Task: estimate the r²SCAN result for Cs1 K1 S1 Sr2 Te2 (Cm).
Answer: enthalpy of formation -1.6 eV per atom

Task: estimate the PBEsol result for Ag1 Mg4 Pd5 Pt2 (C2/m).
Answer: enthalpy of formation -0.5 eV per atom

Task: estimate the r²SCAN+D3(BJ) result for S5 Se5 Sn4 Ti1 (Cm).
Answer: enthalpy of formation -0.7 eV per atom

Task: estimate the rev-vdW-DF2 result for Al1 Ca1 Pt2 Sc1 (I-4m2) (remark: doubtful: it includes the strain energy of another functional's geometry).
Answer: enthalpy of formation -1.0 eV per atom